## hexagonal cobalt aluminum germanide (Co2AlGe) (space group P-6m2, hexagonal), (10-10)-oriented surface
r²SCAN results
surface energy: 1.27 J m⁻²